Task: estimate the HSE06 (relaxed in HSE06) + transition-state theory with r2SCAN prefactors result for O-vacancy defect in low-density a-InGaZnO4 (5.53 g cm⁻³) (168-atom sample no. 7) (remark: a learned potential made the glass; not checked against measurements).
Answer: log10 of the defect diffusion coefficient in cm²/s at 100 °C, with the Fermi level at the CBM and trapping at charge 0 -24.2, log10 of the defect diffusion coefficient in cm²/s at 200 °C, with the Fermi level at the CBM and trapping at charge 0 -19.2, log10 of the defect diffusion coefficient in cm²/s at 300 °C, with the Fermi level at the CBM and trapping at charge 0 -15.9 and log10 of the defect diffusion coefficient in cm²/s at 400 °C, with the Fermi level at the CBM and trapping at charge 0 -13.7

Q: What does HSE06 (relaxed in HSE06) + transition-state theory with r2SCAN prefactors give for an O vacancy in amorphous Ga-Zn oxide (Ga:Zn = 1:2) (156-atom sample no. 2) (remark: a learned potential made the glass; not checked against measurements; corrected for the glass's own relaxation)?
A: The log₁₀ D_q (cm² s⁻¹), q = +2, at 100 °C is -27.1, the log₁₀ D_q (cm² s⁻¹), q = +2, at 200 °C is -21.9, the log₁₀ D_q (cm² s⁻¹), q = +2, at 300 °C is -18.4 and the log₁₀ D_q (cm² s⁻¹), q = +2, at 400 °C is -16.0.

Q: What does HSE06 + transition-state theory with r2SCAN prefactors give for oxygen vacancy in amorphous indium–gallium–zinc oxide (In:Ga:Zn atomic ratio 10:1:1) (177-atom sample no. 3) (remark: a learned potential made the glass; not checked against measurements; corrected for the glass's own relaxation)?
A: The log₁₀ D_q (cm² s⁻¹), q = +2, at 100 °C is -19.8, the log₁₀ D_q (cm² s⁻¹), q = +2, at 200 °C is -15.7, the log₁₀ D_q (cm² s⁻¹), q = +2, at 300 °C is -13.1 and the log₁₀ D_q (cm² s⁻¹), q = +2, at 400 °C is -11.3.

Q: What does HISS + transition-state theory with r2SCAN prefactors give for V_O in a-In-Zn-O (In:Zn = 1:2) (mean over samples) (remark: a learned potential made the glass; not checked against measurements)?
A: The log10 of the defect diffusion coefficient in cm²/s at 100 °C, with the Fermi level at the CBM and trapping at charge 0 is -19.5, the log10 of the defect diffusion coefficient in cm²/s at 200 °C, with the Fermi level at the CBM and trapping at charge 0 is -15.6, the log10 of the defect diffusion coefficient in cm²/s at 300 °C, with the Fermi level at the CBM and trapping at charge 0 is -13.0 and the log10 of the defect diffusion coefficient in cm²/s at 400 °C, with the Fermi level at the CBM and trapping at charge 0 is -11.2.

Q: What does DD-PBE0 + transition-state theory with r2SCAN prefactors give for hydrogen interstitial (H_i) in a-In-Ga-Zn-O with In:Ga:Zn = 3:1:1 (mean over samples) (remark: a learned potential made the glass; the activation energy is too high, to judge by measurements)?
A: The log10 of the defect diffusion coefficient in cm²/s at 100 °C, with the Fermi level at the CBM and trapping at charge -1 is -18.6, the log10 of the defect diffusion coefficient in cm²/s at 200 °C, with the Fermi level at the CBM and trapping at charge -1 is -14.9, the log10 of the defect diffusion coefficient in cm²/s at 300 °C, with the Fermi level at the CBM and trapping at charge -1 is -12.5 and the log10 of the defect diffusion coefficient in cm²/s at 400 °C, with the Fermi level at the CBM and trapping at charge -1 is -10.9.

Task: estimate the HISS + transition-state theory with r2SCAN prefactors result for V_O in a-In-Zn-O (In:Zn = 2:1) (168-atom sample no. 8) (remark: a learned potential made the glass; not checked against measurements; the highest saddle's energy is only estimated; corrected for the glass's own relaxation).
Answer: log₁₀ D_q (cm² s⁻¹), q = +2, at 100 °C -19.6, log₁₀ D_q (cm² s⁻¹), q = +2, at 200 °C -15.5, log₁₀ D_q (cm² s⁻¹), q = +2, at 300 °C -13.0 and log₁₀ D_q (cm² s⁻¹), q = +2, at 400 °C -11.2

Q: What does r2SCAN + transition-state theory give for hydrogen interstitial (H_i) in a-In-Ga-Zn-O with In:Ga:Zn = 1:3:2 (168-atom sample no. 8) (remark: a learned potential made the glass; the activation energy is too high, to judge by measurements)?
A: The log₁₀ D_q (cm² s⁻¹), q = +1, at 100 °C is -17.0, the log₁₀ D_q (cm² s⁻¹), q = +1, at 200 °C is -13.7, the log₁₀ D_q (cm² s⁻¹), q = +1, at 300 °C is -11.6 and the log₁₀ D_q (cm² s⁻¹), q = +1, at 400 °C is -10.1.

Task: estimate the HISS + transition-state theory with r2SCAN prefactors result for oxygen vacancy in amorphous indium–gallium–zinc oxide (In:Ga:Zn atomic ratio 3:1:2) (168-atom sample no. 4) (remark: a learned potential made the glass; not checked against measurements; corrected for the glass's own relaxation).
Answer: log₁₀ D_q (cm² s⁻¹), q = +2, at 100 °C -27.6, log₁₀ D_q (cm² s⁻¹), q = +2, at 200 °C -21.9, log₁₀ D_q (cm² s⁻¹), q = +2, at 300 °C -18.1 and log₁₀ D_q (cm² s⁻¹), q = +2, at 400 °C -15.5

Q: What does r2SCAN + transition-state theory give for oxygen vacancy in amorphous indium–gallium–zinc oxide (In:Ga:Zn atomic ratio 2:1:2) (161-atom sample no. 7) (remark: a learned potential made the glass; not checked against measurements)?
A: The log10 of the defect diffusion coefficient in cm²/s at 100 °C, with the Fermi level at the CBM and trapping at charge 0 is -19.4, the log10 of the defect diffusion coefficient in cm²/s at 200 °C, with the Fermi level at the CBM and trapping at charge 0 is -15.4, the log10 of the defect diffusion coefficient in cm²/s at 300 °C, with the Fermi level at the CBM and trapping at charge 0 is -12.9 and the log10 of the defect diffusion coefficient in cm²/s at 400 °C, with the Fermi level at the CBM and trapping at charge 0 is -11.1.

Task: estimate the HSE06 (relaxed in HSE06) + transition-state theory with r2SCAN prefactors result for H_i defect in amorphous Ga-Zn oxide, cation ratio Ga:Zn = 1:1 (162-atom sample no. 1) (remark: a learned potential made the glass; the activation energy is too high, to judge by measurements).
Answer: log₁₀ D_q (cm² s⁻¹), q = +1, at 100 °C -18.0, log₁₀ D_q (cm² s⁻¹), q = +1, at 200 °C -14.3, log₁₀ D_q (cm² s⁻¹), q = +1, at 300 °C -11.9 and log₁₀ D_q (cm² s⁻¹), q = +1, at 400 °C -10.2

Q: What does DD-PBE0 + transition-state theory with r2SCAN prefactors give for an O vacancy in amorphous In-Ga-Zn oxide (In:Ga:Zn = 1:4:1) (174-atom sample no. 8) (remark: a learned potential made the glass; not checked against measurements)?
A: The log₁₀ D_q (cm² s⁻¹), q = +2, at 100 °C is -19.8, the log₁₀ D_q (cm² s⁻¹), q = +2, at 200 °C is -15.9, the log₁₀ D_q (cm² s⁻¹), q = +2, at 300 °C is -13.3 and the log₁₀ D_q (cm² s⁻¹), q = +2, at 400 °C is -11.5.

Q: What does HSE06 + transition-state theory with r2SCAN prefactors give for V_O in a-In-Zn-O (In:Zn = 1:5) (150-atom sample no. 1) (remark: a learned potential made the glass; not checked against measurements; corrected for the glass's own relaxation)?
A: The log10 of the defect diffusion coefficient in cm²/s at 100 °C, with the Fermi level at the CBM and trapping at charge 0 is -16.2, the log10 of the defect diffusion coefficient in cm²/s at 200 °C, with the Fermi level at the CBM and trapping at charge 0 is -13.0, the log10 of the defect diffusion coefficient in cm²/s at 300 °C, with the Fermi level at the CBM and trapping at charge 0 is -10.8 and the log10 of the defect diffusion coefficient in cm²/s at 400 °C, with the Fermi level at the CBM and trapping at charge 0 is -9.2.